DFT results

[r2SCAN+rVV10] CaHf₂N₃ [No. 194]: density = 9.69 g/cm³, energy above competing phases = 119 meV/atom, cohesive energy = 6.85 eV/atom, states at Fermi level = 0.25 per eV per atom
[r2SCAN] Li11Ti24N36 [Pmmm]: density = 4.30 g/cm³, energy above competing phases = 32 meV/atom, cohesive energy = 5.84 eV/atom, states at Fermi level = 0.10 per eV per atom
[r2SCAN] B₄O₇Pb [No. 31]: density = 5.85 g/cm³, energy above competing phases = -50 meV/atom, cohesive energy = 6.38 eV/atom; vs experimental value: density = 5.85 g/cm³
[r2SCAN] Y3Bi5O12 [I-43m]: density = 7.53 g/cm³, energy above competing phases = -26 meV/atom, cohesive energy = 5.17 eV/atom
[r2SCAN+rVV10] Ge₂OSe₆Sr₂Zn [No. 113]: density = 4.73 g/cm³, energy above competing phases = -6 meV/atom, cohesive energy = 4.04 eV/atom
[r2SCAN+rVV10] MgHgTe2 [R3m]: density = 5.85 g/cm³, energy above competing phases = 11 meV/atom, cohesive energy = 2.48 eV/atom
[r2SCAN+rVV10] AgBaLuTe₃ [No. 63]: density = 7.10 g/cm³, cohesive energy = 4.34 eV/atom
[r2SCAN+rVV10] BiLiNa₂O₄ [No. 13]: density = 5.74 g/cm³, energy above competing phases = 4 meV/atom, cohesive energy = 3.85 eV/atom
[r2SCAN] AlCaPd₄ [No. 191]: density = 7.76 g/cm³, energy above competing phases = 26 meV/atom, cohesive energy = 4.43 eV/atom, states at Fermi level = 0.37 per eV per atom
[r2SCAN] As₄Cs₄TiZr [No. 82]: density = 4.45 g/cm³, cohesive energy = 3.20 eV/atom
[r2SCAN] Ca₃GdNaO₁₆Pd₁₁ [No. 8]: density = 7.39 g/cm³, energy above competing phases = 23 meV/atom, cohesive energy = 4.62 eV/atom
[r2SCAN] CdMg₂S₅Zn₂ [No. 119]: density = 3.44 g/cm³, energy above competing phases = 25 meV/atom, cohesive energy = 3.41 eV/atom
[r2SCAN] AlPt₂Zn [No. 123]: density = 14.09 g/cm³, energy above competing phases = 40 meV/atom, cohesive energy = 4.94 eV/atom, states at Fermi level = 0.21 per eV per atom
[r2SCAN] La₉O₂₀ [No. 12]: density = 5.81 g/cm³, energy above competing phases = 29 meV/atom, cohesive energy = 6.08 eV/atom
[rev-vdW-DF2] RbZr3Te2 [P4/nmm]: density = 4.87 g/cm³, energy above competing phases = 74 meV/atom, states at Fermi level = 0.60 per eV per atom
[r2SCAN+rVV10] InAl2Sb3 [C222]: density = 4.79 g/cm³, energy above competing phases = 7 meV/atom, cohesive energy = 3.31 eV/atom
[r2SCAN+rVV10] AgIn₂KS₄ [No. 28]: density = 3.74 g/cm³, energy above competing phases = 184 meV/atom, cohesive energy = 3.38 eV/atom
[r2SCAN] Al₂LiMg₂PTe₄ [No. 5]: density = 3.73 g/cm³, energy above competing phases = 54 meV/atom, cohesive energy = 3.33 eV/atom
[r2SCAN+rVV10] AlAs₄Li [No. 22]: density = 4.21 g/cm³, energy above competing phases = 45 meV/atom, cohesive energy = 3.28 eV/atom
[r2SCAN+rVV10] As₄CaGeNaSn₃ [No. 6]: density = 5.35 g/cm³, energy above competing phases = 23 meV/atom, cohesive energy = 3.46 eV/atom, states at Fermi level = 0.13 per eV per atom
[r2SCAN] HfTiBC [Cmcm]: density = 8.88 g/cm³, energy above competing phases = 23 meV/atom, cohesive energy = 7.19 eV/atom, states at Fermi level = 0.32 per eV per atom
[r2SCAN] KO₃V [No. 57]: density = 2.93 g/cm³, energy above competing phases = -19 meV/atom, cohesive energy = 5.35 eV/atom; vs experimental value: density = 2.9 g/cm³ (orthorhombic, directly measured)
[r2SCAN] B₈Hf₂In₅O₂₄Tl [No. 148]: density = 5.89 g/cm³, energy above competing phases = 25 meV/atom, cohesive energy = 6.11 eV/atom
[r2SCAN] cubic HfO₂: density = 10.80 g/cm³, energy above competing phases = 81 meV/atom, cohesive energy = 7.74 eV/atom; vs experimental value: density = 10.3 g/cm³ (fluorite, high-temperature phase); HfO2 (monoclinic, P21/c): cohesive energy = 7.81 eV per atom (atomization enthalpy at 298 K, thermochemical cycle)
[PBEsol] AcHf₂N₃ [No. 164]: density = 12.69 g/cm³, energy above competing phases = 14 meV/atom, states at Fermi level = 0.24 per eV per atom
[r2SCAN] PbLa2TeO8 [P-1]: density = 7.09 g/cm³, energy above competing phases = 26 meV/atom, cohesive energy = 5.24 eV/atom
[r2SCAN] HgMnTeO6 [P312]: density = 7.19 g/cm³
[r2SCAN] BiO₄Sb [No. 13]: density = 8.04 g/cm³, energy above competing phases = 66 meV/atom, cohesive energy = 4.15 eV/atom
[r2SCAN+U+rVV10] CuNO₃ [No. 9]: density = 3.60 g/cm³, energy above competing phases = 149 meV/atom
[r2SCAN] Ag₆O₈SSi [No. 141]: density = 6.39 g/cm³, energy above competing phases = -21 meV/atom, cohesive energy = 4.05 eV/atom
[r2SCAN] Na4Al3Ge3O12(NO2) [Cc], no spin: density = 2.78 g/cm³, cohesive energy = 5.05 eV/atom
[r2SCAN+rVV10] HfO₈PbTi₂ [No. 15]: density = 7.56 g/cm³, energy above competing phases = 16 meV/atom, cohesive energy = 6.43 eV/atom